DFT results

LAK on r2SCAN geometries run on ZnO (P63mc) with Ge on 2.78% of the Zn sites (1.2×10²¹ cm⁻³), periodic array of neutral dopants, at the undoped r2SCAN lattice, site symmetry 3m, no spin-orbit coupling (remark: the same calculation in HSE06 missed its lab check; another form is close in energy, and other methods may prefer it; the Fermi level is uncertain) finished: Fermi level position above the VBM = 2.928 eV, energy upshift ΔE of the fundamental absorption edge = 1.675 eV
DFT-r2SCAN run on InSb (F-43m) with Sn on 1.56% of the In sites (2.3×10²⁰ cm⁻³), periodic array of neutral dopants, at the undoped r2SCAN+rVV10 lattice, no spin-orbit coupling (remark: the same calculation in HSE06 missed its lab check; the sampled k-points may miss some valleys) finished: Fermi level position above the VBM = 0.924 eV, energy upshift ΔE of the fundamental absorption edge = 0.864 eV, electron conductivity effective mass = 0.159 m0, ħω_p = 1.40 eV